Computed values

r²SCAN on r²SCAN+rVV10 geometries gives an N atom (bonded to H and 2 C, and to Si of the surface) of intact adsorbed HNMe2 on clean Si-Co-Si trilayer-terminated CoSi2(111) (adsorbate coverage of 0.91 per nm²) a ground-state QTAIM charge of N of -1.35 e, a q_Bader(N) with the core hole (hole charge included) of -1.30 e and an increase in the adsorbate's Bader electron population with the core hole (an overestimate of the charge transfer) of 0.34.